Computed values

According to WC, Zr$_3$MgN$_4$ (I4/mmm, no. 139) has an electronic DOS in a window of about ±0.2 eV centered on the Fermi energy of 0.225 states/eV per atom.

At the PBEsol+SOC level, CrH3 (Pm-3m) shows an electronic DOS in a window of about ±0.2 eV centered on the Fermi energy of 0.381 states/eV per atom, a max. atomic spin moment m$_s$ of 2.306 Bohr magnetons and a largest absolute orbital contribution to an atom's magnetic moment of 0.010 Bohr magnetons.

At the LDA level, Hf2TiWC4 (C2/m) shows an electronic DOS in a window of about ±0.2 eV centered on the Fermi energy of 0.312 states/eV per atom.

According to GGA-PBEsol, TaPt3 (Pm-3m) (+2% biaxial strain in the (110) plane, other dimensions held) has an electronic DOS in a window of about ±0.2 eV centered on the Fermi energy of 1.302 states/eV per atom, an average Fermi velocity of 2.441 10⁵ m/s, a strain energy per atom of 22.32 meV per atom and an average in-plane stress (tensile positive) of 11.28 GPa.

According to HISS, Ag$_2$ErLaSi$_2$ (P$\bar{3}$m1, no. 164) has an electronic DOS in a window of about ±0.2 eV centered on the Fermi energy of 0.184 states/eV per atom, a spin polarisation in the vicinity of the Fermi level of 18.14 % and a max. atomic spin moment m$_s$ of 3.031 Bohr magnetons.

At the r²SCAN level, Ti$_2$YLaO$_6$ (P4/mmm, no. 123) (in the LaYSc$_2$O$_6$ lattice) shows an electronic DOS in a window of about ±0.2 eV centered on the Fermi energy of 0.482 states/eV per atom.

At the GGA-PBEsol level, Ni$_7$Ta (Fm$\bar{3}$m, no. 225) shows an electronic DOS in a window of about ±0.2 eV centered on the Fermi energy of 1.273 states/eV per atom, a spin polarisation in the vicinity of the Fermi level of -26.23 % and a max. atomic spin moment m$_s$ of 0.369 Bohr magnetons.

According to HSE12, Cu$_4$Fe$_3$ (R3, no. 146) ((10$\bar{1}$0) in-plane biaxial strain of +4.5%) (remark: doubtful: the cells may be in different spin or electronic states, so their differences needn't come from the stated change) has an electronic DOS in a window of about ±0.2 eV centered on the Fermi energy of 0.242 states/eV per atom, a spin polarisation in the vicinity of the Fermi level of -14.22 % and a max. atomic spin moment m$_s$ of 3.322 Bohr magnetons.

At the r²SCAN level, Cr7Ge (Pm-3) shows an electronic DOS in a window of about ±0.2 eV centered on the Fermi energy of 0.759 states/eV per atom.

According to optB88-vdW, GeSi$_6$C (Amm2, no. 38) (-1.5% uniaxial deformation along [001]) has an electronic DOS in a window of about ±0.2 eV centered on the Fermi energy of 0.087 states/eV per atom.

According to r²SCAN, Sn$_2$CuAg$_2$Ni$_3$ (Pm, no. 6) has an electronic DOS in a window of about ±0.2 eV centered on the Fermi energy of 0.497 states/eV per atom.

At the WC level, Ir$_6$CrV (P4/mmm, no. 123) shows an electronic DOS in a window of about ±0.2 eV centered on the Fermi energy of 0.745 states/eV per atom, a spin polarisation in the vicinity of the Fermi level of 37.28 % and a max. atomic spin moment m$_s$ of 1.585 Bohr magnetons.